{"compound": "cubic Zr₄ON₃", "space_group": "Pm3̄m", "method": "optB86b-vdW", "volume [Å^3/atom]": 11.9}
{"compound": "tetragonal Pr₂Ca", "space_group": "I4/mmm", "method": "r²SCAN", "volume [Å^3/atom]": 38.4}
{"compound": "orthorhombic GaZnAgTe₃", "space_group": "C222₁", "method": "HSE", "volume [Å^3/atom]": 30.2}
{"compound": "orthorhombic PdNb₃", "space_group": "Cmmm", "method": "GGA-PBEsol", "volume [Å^3/atom]": 16.7}
{"compound": "sulvanite-type TaCu₃Te₄", "method": "r²SCAN", "volume [Å^3/atom]": 26.5}
{"compound": "monoclinic BaCr₃P₄O₁₄", "space_group": "P2₁/c", "method": "r2SCAN+U", "volume [Å^3/atom]": 12.9}
{"compound": "Ba2Pt3Ge5", "space_group": "Ibam", "method": "r²SCAN", "volume [Å^3/atom]": 21.2}
{"compound": "monoclinic Sc₅P₂S₄", "space_group": "C2/m", "method": "r²SCAN", "volume [Å^3/atom]": 19.7}
{"compound": "hexagonal CrVB₄", "space_group": "P6/mmm", "method": "r²SCAN", "volume [Å^3/atom]": 7.9}
{"compound": "La2Dy3Pt4", "space_group": "P21/c", "method": "r²SCAN", "volume [Å^3/atom]": 24.3}
{"compound": "Al4GeO8", "space_group": "C2/m", "method": "HSE", "volume [Å^3/atom]": 9.9}
{"compound": "rhombohedral Y₄As₃", "space_group": "R3̄m", "method": "optB86b-vdW", "volume [Å^3/atom]": 26.3}